Calculated properties

| formula | symmetry | system | functional | result |
|---|---|---|---|---|
| monoclinic Mg₆Ga₃Si₂Ge | C2, #5 | - | r2SCAN | lowest optical phonon at the zone centre (negative if imaginary) 83.16 cm⁻¹ |
| tetragonal RbKLi₂Se₂ | P4mm, #99 | (110) biaxial strain, ε = +1.5% | r2SCAN | lowest optical phonon at the zone centre (negative if imaginary) 72.94 cm⁻¹; mean electronic relative permittivity 3.711; long-wavelength refractive index (mean over directions) 1.927 |